DFT results

Crystal & Symmetry & Case & Functional & ¹³C isotropic hyperfine parameter a_iso [MHz] & Dipolar part of the ¹³C hyperfine interaction, (A∥ − A_iso)/2 [MHz] & Local spin population from Voronoi analysis [electrons] & Atomic s spin population ρs (PAW sphere) [electrons] & p-orbital spin population in the atom's PAW sphere [electrons] \\
\hline
4H-SiC & P6_3mc & complex formed by a substitutional B impurity at the C site and a substitutional Ge impurity at the Si site, 4H polytype, charge 0, spin 1/2, on the hexagonal site of Si and the quasi-cubic site of C, about C1 symmetry, nucleus: C with 4 Si at 1.89 Å, 6.2 Å from the atom with the most spin & HSE06 & 6.04 & 6.91 & 0.059 & 0.002 & 0.038 \\